Simulation summary

* amorphous In-Ga-Zn oxide (In:Ga:Zn = 1:1:2), Zn atom (bonded to 4 O; 2.38 Å from the defect) at interstitial H (charge -1; as a hydroxyl; nearest metals Ga at 2.3 Å, Zn at 2.4 Å, Zn at 2.5 Å, Zn at 2.5 Å and In at 3.1 Å): r2SCAN (remark: not checked against measurements; a learned potential made the glass; it may ionize in a larger cell; metals trap two of the electrons, and in HSE06 such forms are almost never as stable as charge +1; without the cell's charged background, about 0.2 eV higher per unit of positive charge; with the core hole its sign may differ) initial-state Zn 1s binding-energy shift (relative to its element's mean in the defect-free film) 0.21 eV, initial-state Zn 1s binding-energy shift (relative to the same atom without the defect) 0.36 eV
* In-Ga-Zn oxide (amorphous, 1:3:6 metal atomic ratio), Zn atom (bonded to 4 O; 3.77 Å from the defect) at an O vacancy holding one H (charge +1; as H on metal; the missing O was bonded to 2 Ga and 2 Zn; nearest metals Ga at 1.8 Å, Ga at 2.3 Å, Zn at 2.3 Å, Zn at 2.5 Å and Zn at 3.2 Å): r2SCAN (remark: not checked against measurements; a learned potential made the glass; without the cell's charged background, about 0.2 eV higher per unit of positive charge; with the core hole its sign may differ) initial-state Zn 1s binding-energy shift (relative to its element's mean in the defect-free film) 0.45 eV, initial-state Zn 1s binding-energy shift (relative to the same atom without the defect) 0.16 eV
* a-InGaZnO4, Zn atom (bonded to 4 O; 3.64 Å from the defect) at an O vacancy holding two H (charge 0; as two H on metals; the missing O was bonded to 2 In, 1 Ga and 1 Zn; nearest metals Ga at 2.1 Å, In at 2.2 Å, Zn at 2.3 Å, In at 2.5 Å and Zn at 3.2 Å): r2SCAN (remark: not checked against measurements; a learned potential made the glass; with the core hole its sign may differ) initial-state Zn 1s binding-energy shift (relative to its element's mean in the defect-free film) 0.46 eV, initial-state Zn 1s binding-energy shift (relative to the same atom without the defect) 0.09 eV
* amorphous In-Zn oxide (In:Zn = 1:3), Zn atom (with a share of the trapped electrons; neighbours O at 1.98, 1.99 and 2.06 Å; nearest metal Zn at 2.51 Å; 1.91 Å from the defect) at an O vacancy (charge 0; the missing O was bonded to 4 Zn; nearest metals Zn at 1.5 Å, Zn at 1.9 Å, Zn at 2.2 Å, Zn at 2.3 Å and Zn at 3.3 Å): r2SCAN (remark: not checked against measurements; a learned potential made the glass; includes a lasting rearrangement of the glass; with the core hole its sign may differ) initial-state Zn 1s binding-energy shift (relative to its element's mean in the defect-free film) 0.72 eV, initial-state Zn 1s binding-energy shift (relative to the same atom without the defect) 0.84 eV